Ti2PdZn [F-43m, #216] was studied in PBEsol+DMFT, where its largest paramagnetic-state d-shell local moment at long times equals 1.221 μB and its largest unscreened (instantaneous) d-shell local moment equals 2.002 μB. A titanium dopant on a gallium site (TiGa) in WZ gallium arsenide (1 in 24) was studied in PBEsol+DMFT, where its largest paramagnetic-state d-shell local moment at long times equals 1.035 μB and its largest unscreened (instantaneous) d-shell local moment equals 1.665 μB. LaCoNiAs2(100) [I-4m2, #119] (4.1 Å film) was studied in PBEsol+DMFT, where its largest paramagnetic-state d-shell local moment at long times equals 0.258 μB, its largest unscreened (instantaneous) d-shell local moment equals 1.432 μB and its quasiparticle mass enhancement 1/Z equals 1.287. An iron dopant on a scandium site (FeSc) in orthorhombic perovskite yttrium scandate (25% Fe) was studied in PBEsol+DMFT, where its largest paramagnetic-state d-shell local moment at long times equals 4.695 μB and its largest unscreened (instantaneous) d-shell local moment equals 4.724 μB. Within PBEsol+DMFT, layered lithium niobite is found to have a largest paramagnetic-state d-shell local moment at long times of 0.000 μB and a largest unscreened (instantaneous) d-shell local moment of 1.512 μB. A neutral scandium antisite on the cobalt site (ScCo) in ScRh2CoB [P4/mmm, #123] (30-atom cell) was studied in PBEsol+DMFT, where its largest paramagnetic-state d-shell local moment at long times equals 0.622 μB and its largest unscreened (instantaneous) d-shell local moment equals 1.445 μB. Sc3NiAl5 [P-62m, #189] was studied in PBEsol+DMFT, where its largest paramagnetic-state d-shell local moment at long times equals 0.005 μB, its largest unscreened (instantaneous) d-shell local moment equals 0.987 μB and its quasiparticle mass enhancement 1/Z equals 1.024. A neutral vacancy on the titanium sublattice (VTi) in TiCo4Al3 [I4/mmm, #139] (32-atom cell) was studied in PBEsol+DMFT, where its largest paramagnetic-state d-shell local moment at long times equals 0.164 μB and its largest unscreened (instantaneous) d-shell local moment equals 1.584 μB. Within PBEsol+DMFT, γ′-tetracobalt nitride is found to have a largest paramagnetic-state d-shell local moment at long times of 1.688 μB and a largest unscreened (instantaneous) d-shell local moment of 1.901 μB. Within PBEsol+DMFT, anti-CdI2-type Ti2O [P-3m1] is found to have a largest paramagnetic-state d-shell local moment at long times of 0.064 μB and a largest unscreened (instantaneous) d-shell local moment of 1.576 μB. A neutral vacancy on the palladium sublattice (VPd) (next to 1 Co and 11 Pd) in CoPd8 [I4/mmm, #139] (27-atom cell) was studied in PBEsol+DMFT, where its largest paramagnetic-state d-shell local moment at long times equals 1.927 μB and its largest unscreened (instantaneous) d-shell local moment equals 2.006 μB. A neutral vacancy on the chromium sublattice (VCr) in Sr3Cr2O8 [R-3m, #166] (26-atom cell) was studied in PBEsol+DMFT, where its largest paramagnetic-state d-shell local moment at long times equals 1.655 μB and its largest unscreened (instantaneous) d-shell local moment equals 2.158 μB. TiTaSn [I4/mmm, #139] was studied in PBEsol+DMFT, where its largest paramagnetic-state d-shell local moment at long times equals 0.179 μB, its largest unscreened (instantaneous) d-shell local moment equals 1.659 μB and its quasiparticle mass enhancement 1/Z equals 1.147. Ga substituting for Al in Ti2Cu3Al [P63/mmc] (1 in 6) was studied in PBEsol+DMFT, where its largest paramagnetic-state d-shell local moment at long times equals 0.719 μB and its largest unscreened (instantaneous) d-shell local moment equals 1.764 μB. Within PBEsol+DMFT, RuCoNi [I4mm] is found to have a largest paramagnetic-state d-shell local moment at long times of 0.456 μB and a largest unscreened (instantaneous) d-shell local moment of 1.576 μB. Within PBEsol+DMFT, Zn substituting for Co (site 4 of 5) in RhCo4 [P-6m2] (12.5% Zn) is found to have a largest paramagnetic-state d-shell local moment at long times of 0.907 μB and a largest unscreened (instantaneous) d-shell local moment of 1.684 μB. The (110) surface of Ru2CoCuAl2 [P4/mmm] (4.1 Å film) was studied in PBEsol+DMFT, where its largest paramagnetic-state d-shell local moment at long times equals 0.648 μB, its largest unscreened (instantaneous) d-shell local moment equals 1.548 μB and its quasiparticle mass enhancement 1/Z equals 1.681. TiPt5(100) [Cmmm, #65] (3.9 Å film) was studied in PBEsol+DMFT, where its largest paramagnetic-state d-shell local moment at long times equals 0.000 μB, its largest unscreened (instantaneous) d-shell local moment equals 1.523 μB and its quasiparticle mass enhancement 1/Z equals 1.009. Within PBEsol+DMFT, a neutral vacancy on the thallium sublattice (VTl) in Tl2CuNiF6 [P4/mmm, #123] (30-atom cell) (remark: not the ground state) is found to have a largest paramagnetic-state d-shell local moment at long times of 1.936 μB and a largest unscreened (instantaneous) d-shell local moment of 1.952 μB. Within PBEsol+DMFT, CoNi2Cu(110) [P4/mmm, #123] (3.5 Å film) is found to have a largest paramagnetic-state d-shell local moment at long times of 1.593 μB and a largest unscreened (instantaneous) d-shell local moment of 1.850 μB. Within PBEsol+DMFT, a zinc dopant on a palladium site (ZnPd) (site 1 of 2) in Co3PtPd2 [P3m1, #156] (25% Zn) is found to have a largest paramagnetic-state d-shell local moment at long times of 1.809 μB and a largest unscreened (instantaneous) d-shell local moment of 1.958 μB. manganese monoboride(100) [Cmcm, #63] (4.4 Å film) was studied in PBEsol+DMFT, where its largest paramagnetic-state d-shell local moment at long times equals 3.299 μB and its largest unscreened (instantaneous) d-shell local moment equals 3.515 μB. Cl substituting for B in ScMnFeB2 [I-4m2] (25% Cl) was studied in PBEsol+DMFT, where its largest paramagnetic-state d-shell local moment at long times equals 1.623 μB and its largest unscreened (instantaneous) d-shell local moment equals 2.402 μB. Within PBEsol+DMFT, Hf2WCr3 [R-3m] is found to have a largest paramagnetic-state d-shell local moment at long times of 0.145 μB and a largest unscreened (instantaneous) d-shell local moment of 2.028 μB.